1. LiMgBe3Al [R3m]: r2SCAN electrical resistivity of a square nanowire 8 nm wide at 300 K (r2SCAN) 27.9 μΩ-cm
2. BaIn4 [I4/mmm]: r2SCAN electrical resistivity of a square nanowire 8 nm wide at 300 K (r2SCAN) 54.7 μΩ-cm
3. ScZrP2 [R-3m]: r2SCAN electrical resistivity of a square nanowire 8 nm wide at 300 K (r2SCAN) 36.0 μΩ-cm
4. Zr3NbGa2 [P-3m1]: r2SCAN electrical resistivity of a square nanowire 8 nm wide at 300 K (r2SCAN) 56.6 μΩ-cm
5. Th2SiAs [P4/mmm]: r2SCAN electrical resistivity of a square nanowire 8 nm wide at 300 K (r2SCAN) 31.6 μΩ-cm
6. CaCu [Cmcm]: r2SCAN electrical resistivity of a square nanowire 8 nm wide at 300 K (r2SCAN) 12.1 μΩ-cm
7. ThPo [Pm-3m]: r2SCAN electrical resistivity of a square nanowire 8 nm wide at 300 K (r2SCAN) 17.6 μΩ-cm
8. MgRh2Ge [Fm-3m]: r2SCAN electrical resistivity of a square nanowire 8 nm wide at 300 K (r2SCAN) 45.0 μΩ-cm
9. CaLuPd2 [Fm-3m]: r2SCAN electrical resistivity of a square nanowire 8 nm wide at 300 K (r2SCAN) 14.1 μΩ-cm
10. YRh2In [Fm-3m]: r2SCAN electrical resistivity of a square nanowire 8 nm wide at 300 K (r2SCAN) 54.3 μΩ-cm
11. Sc4CS3 [Cmmm]: r2SCAN electrical resistivity of a square nanowire 8 nm wide at 300 K (r2SCAN) 45.2 μΩ-cm, density × phonon-limited electrical resistivity at 300 K 96.1 μΩ cm g/cm³
12. RbIrP [P4/nmm]: r2SCAN electrical resistivity of a square nanowire 8 nm wide at 300 K (r2SCAN) 37.3 μΩ-cm
13. LaYSi2H2 [Amm2]: r2SCAN electrical resistivity of a square nanowire 8 nm wide at 300 K (r2SCAN) 39.0 μΩ-cm
14. CaPdCu2Zn2 [Amm2]: r2SCAN electrical resistivity of a square nanowire 8 nm wide at 300 K (r2SCAN) 14.7 μΩ-cm
15. LaAu2 [P6/mmm]: r2SCAN electrical resistivity of a square nanowire 8 nm wide at 300 K (r2SCAN) 39.0 μΩ-cm
16. YMg2Cd [F-43m]: r2SCAN electrical resistivity of a square nanowire 8 nm wide at 300 K (r2SCAN) 27.6 μΩ-cm